## amorphous InGaZnO4 of low density (5.53 g/cm³), O atom (bonded to 2 Ga and 1 Zn; 3.87 Å from the defect) at an O vacancy (charge +2; the missing O was bonded to 1 Ga and 3 Zn; nearest metals Ga at 2.3 Å, Zn at 2.6 Å, Zn at 3.1 Å, Zn at 3.5 Å and Ga at 3.6 Å)
r2SCAN meta-GGA results
remark: not checked against measurements; a learned potential made the glass; without the cell's charged background, about 0.2 eV higher per unit of positive charge; with the core hole its sign may differ
initial-state O 1s core-level binding energy shift relative to the O average in the defect-free film: 0.12 eV
initial-state ΔBE(O 1s) vs. the same atom without the defect: -0.19 eV